DFT results

Within DFT-HSE06, a neutral vacancy on the Nb sublattice (site 2 of 3) in RhNb$_7$ (R-3m, #166) (in the rhodium-rich limit, using a cell of 32 atoms) (remark: doubtful: it includes the strain energy of another functional's geometry) is found to have an E$_{form}$ of 2.58 eV.
Within DFT (LDA), a neutral vacancy on the Ag sublattice (8-fold site) in CuAg$_4$Mg$_5$ (P4/mmm, #123) (40-atom supercell, referenced to the pure elements) (remark: doubtful: it includes the strain energy of another functional's geometry) is found to have an E$_{form}$ of 1.17 eV.
Neutral antisite Sc on the Al sublattice in AlScY$_2$N$_4$ (I-4, #82) (40-atom supercell, referenced to the pure elements) was studied in DFT-HSE06 (remark: doubtful: it includes the strain energy of another functional's geometry), where its E$_{form}$ equals -1.16 eV.
A neutral Fe vacancy (site 3 of 4) in Fe7Ni (R-3m) (32-atom cell, Fe-rich) was studied in WC (remark: doubtful: it includes the strain energy of another functional's geometry), where its E$_{form}$ equals 2.32 eV.